Calculated properties

Q: What does PET-OMAD-S (machine-learned potential) give for a neutral Nb-site vacancy (V_Nb) in Zr₃NbC₄ [#166] (32-atom cell, from the pure elements)?
A: The formation energy is 7.92 eV.

Task: estimate the r2SCAN result for a neutral Si antisite on the Ge site (Si_Ge) in SnGeSiN₄ [#11] (28-atom cell, from the pure elements) (remark: doubtful: it includes the strain energy of another functional's geometry).
Answer: formation energy -2.59 eV

Task: estimate the PBEsol result for a neutral Al antisite on the W site (Al_W) (next to 8 Al and 4 Ni) in W₂NiAl₅ [#123] (32-atom cell, from the pure elements).
Answer: formation energy -0.02 eV

Task: estimate the PBE result for a neutral single vacancy (V_C) in C [#227] (54-atom cell, from the pure elements) (remark: doubtful: it includes the strain energy of another functional's geometry).
Answer: formation energy 6.23 eV
Experimentally, C (graphite, P63/mmc) has a vacancy formation energy of 7 eV.

Q: What does MACE-MPA-0 (machine-learned potential) give for a neutral Cs-site vacancy (V_Cs) in B2 CsH (32-atom cell, Cs-rich)?
A: The formation energy is 0.49 eV.

Q: What does PBE give for a neutral native Ge interstitial (Geᵢ) in ordered Ge₀.₇₅Si₀.₂₅O₂ [#5] (24-atom cell, from the pure elements)?
A: The formation energy is 1.89 eV.

Task: estimate the PET-MAD-S 1.6 (machine-learned potential) result for a neutral Pt-site vacancy (V_Pt) in half-Heusler MgPtSb (24-atom cell, from the pure elements).
Answer: formation energy 1.76 eV

Q: What does PBEsol give for a neutral Si vacancy (site 2 of 4) in ZrTiSi4 [Amm2] (30-atom cell, from the pure elements)?
A: The formation energy is 1.22 eV.